Computed values

ordered Mo₀.₅W₀.₅Pt₂ (No. 59) (2 + 2 superlattice) was studied in DFT (r2SCAN), where its mean Mo–neighbor distance (12 nearest neighbors) equals 2.776 Å.